tetragonal Ca3W2N6 (I4/mmm, #139), mobile holes (h⁺) / r2SCAN+SOC (remark: The undoped crystal's own electrons and holes change the coefficient by 10 μV/K or more up to 10²¹ per cm³ at 300 K, up to 10²¹ at 600 K and up to 10²¹ at 900 K, and the second set's often at heavier doping and lower temperature too. Those values hang on the overlap, and on giving electrons and holes the same relaxation time. r2SCAN can close a real gap. HSE06 gives these bands no gap) / Seebeck coefficient at 300 K and a carrier concentration of 1e+20 cm⁻³: 4 uV/K
monoclinic YAs3O9 (Cc, #9), n-type carriers / HSE06+SOC / Seebeck coefficient at 300 K and a carrier concentration of 1e+21 cm⁻³: -19 uV/K
cubic Ca4Mg4Fe3H22 (P-43m, #215), mobile holes (h⁺) / HSE06+SOC (remark: The holes are so heavy that they may hop rather than move in bands, which the calculation assumes) / Seebeck coefficient at 300 K and a carrier concentration of 1e+18 cm⁻³: 835 uV/K / Seebeck coefficient at 300 K and a carrier concentration of 1e+19 cm⁻³: 636 uV/K / Seebeck coefficient at 300 K and a carrier concentration of 1e+20 cm⁻³: 438 uV/K / Seebeck coefficient at 300 K and a carrier concentration of 1e+21 cm⁻³: 238 uV/K
hexagonal CdS (P63mc, #186), n-type carriers / HSE06+SOC / Seebeck coefficient at 300 K and a carrier concentration of 1e+18 cm⁻³: -270 uV/K / Seebeck coefficient at 300 K and a carrier concentration of 1e+20 cm⁻³: -27 uV/K
trigonal Sn2Sb2Te5 (P-3m1, #164), mobile holes (h⁺) / HSE06+SOC / Seebeck coefficient at 300 K and a carrier concentration of 1e+21 cm⁻³: 35 uV/K
tetragonal CaAg2O4 (I41/a, #88), mobile holes (h⁺) / HSE06+SOC / Seebeck coefficient at 300 K and a carrier concentration of 1e+18 cm⁻³: 777 uV/K / Seebeck coefficient at 300 K and a carrier concentration of 1e+19 cm⁻³: 578 uV/K / Seebeck coefficient at 300 K and a carrier concentration of 1e+20 cm⁻³: 380 uV/K / Seebeck coefficient at 300 K and a carrier concentration of 1e+21 cm⁻³: 182 uV/K
monoclinic In6Se7 (P21/m, #11), mobile holes (h⁺) / HSE06+SOC / Seebeck coefficient at 300 K and a carrier concentration of 1e+21 cm⁻³: 18 uV/K
tetragonal ZrCuGeAs (P4/nmm, #129), n-type carriers / r2SCAN+SOC (remark: The undoped crystal's own electrons and holes change the coefficient by 10 μV/K or more up to 10²¹ per cm³ at 300 K, up to 10²¹ at 600 K and up to 10²¹ at 900 K, and the second set's often at heavier doping and lower temperature too. Those values hang on the overlap, and on giving electrons and holes the same relaxation time. r2SCAN can close a real gap) / Seebeck coefficient at 300 K and a carrier concentration of 1e+18 cm⁻³: -8 uV/K / Seebeck coefficient at 300 K and a carrier concentration of 1e+19 cm⁻³: -8 uV/K / Seebeck coefficient at 300 K and a carrier concentration of 1e+20 cm⁻³: -8 uV/K
orthorhombic Cu2CdSnSe2S2 (Fmm2, #42), mobile holes (h⁺) / HSE06+SOC / Seebeck coefficient at 300 K and a carrier concentration of 1e+18 cm⁻³: 499 uV/K / Seebeck coefficient at 300 K and a carrier concentration of 1e+19 cm⁻³: 309 uV/K / Seebeck coefficient at 300 K and a carrier concentration of 1e+20 cm⁻³: 156 uV/K / Seebeck coefficient at 300 K and a carrier concentration of 1e+21 cm⁻³: 62 uV/K
tetragonal Li2AgSn2 (I41/amd, #141), mobile holes (h⁺) / r2SCAN+SOC (remark: The undoped crystal's own electrons and holes change the coefficient by 10 μV/K or more up to 10²¹ per cm³ at 300 K, up to 10²¹ at 600 K and up to 10²¹ at 900 K, and the second set's often at heavier doping and lower temperature too. Those values hang on the overlap, and on giving electrons and holes the same relaxation time. r2SCAN can close a real gap) / Seebeck coefficient at 300 K and a carrier concentration of 1e+18 cm⁻³: 6 uV/K / Seebeck coefficient at 300 K and a carrier concentration of 1e+19 cm⁻³: 6 uV/K
Co2Si-type Sr2Ge, n-type carriers / r2SCAN+SOC (remark: The undoped crystal's own electrons and holes change the coefficient by 10 μV/K or more up to 10¹⁹ per cm³ at 900 K, and the second set's often at heavier doping and lower temperature too. Those values hang on the gap, and on giving electrons and holes the same relaxation time. r2SCAN usually makes a gap too narrow) / Seebeck coefficient at 300 K and a carrier concentration of 1e+21 cm⁻³: -40 uV/K
orthorhombic BaMg5Si3 (Cmcm, #63), n-type carriers / r2SCAN+SOC (remark: The undoped crystal's own electrons and holes change the coefficient by 10 μV/K or more up to 10¹⁹ per cm³ at 300 K, up to 10²⁰ at 600 K and up to 10²⁰ at 900 K, and the second set's often at heavier doping and lower temperature too. Those values, of which some even have their sign reversed, hang on the overlap, and on giving electrons and holes the same relaxation time. r2SCAN can close a real gap. HSE06 gives these bands a gap of 0.07 eV) / Seebeck coefficient at 300 K and a carrier concentration of 1e+21 cm⁻³: -28 uV/K
α-CaGe2, mobile holes (h⁺) / r2SCAN+SOC (remark: The undoped crystal's own electrons and holes change the coefficient by 10 μV/K or more up to 10²⁰ per cm³ at 300 K, up to 10²⁰ at 600 K and up to 10²⁰ at 900 K, and the second set's often at heavier doping and lower temperature too. Those values, of which some even have their sign reversed, hang on the overlap, and on giving electrons and holes the same relaxation time. r2SCAN can close a real gap. HSE06 gives these bands no gap) / Seebeck coefficient at 300 K and a carrier concentration of 1e+21 cm⁻³: 8 uV/K
monoclinic Bi2SiO5 (C2/c, #15), mobile holes (h⁺) / HSE06+SOC / Seebeck coefficient at 300 K and a carrier concentration of 1e+21 cm⁻³: 171 uV/K
orthorhombic Ag2HgGeO4 (Fmm2, #42), mobile holes (h⁺) / HSE06+SOC / Seebeck coefficient at 300 K and a carrier concentration of 1e+18 cm⁻³: 677 uV/K / Seebeck coefficient at 300 K and a carrier concentration of 1e+19 cm⁻³: 479 uV/K / Seebeck coefficient at 300 K and a carrier concentration of 1e+20 cm⁻³: 286 uV/K / Seebeck coefficient at 300 K and a carrier concentration of 1e+21 cm⁻³: 124 uV/K
orthorhombic K4P3 (Cmcm, #63), n-type carriers / r2SCAN+SOC (remark: The undoped crystal's own electrons and holes change the coefficient by 10 μV/K or more up to 10²⁰ per cm³ at 300 K, up to 10²¹ at 600 K and up to 10²¹ at 900 K, and the second set's often at heavier doping and lower temperature too. Those values, of which some even have their sign reversed, hang on the overlap, and on giving electrons and holes the same relaxation time. r2SCAN can close a real gap. HSE06 gives these bands no gap) / Seebeck coefficient at 300 K and a carrier concentration of 1e+18 cm⁻³: 2 uV/K / Seebeck coefficient at 300 K and a carrier concentration of 1e+19 cm⁻³: 2 uV/K / Seebeck coefficient at 300 K and a carrier concentration of 1e+20 cm⁻³: 2 uV/K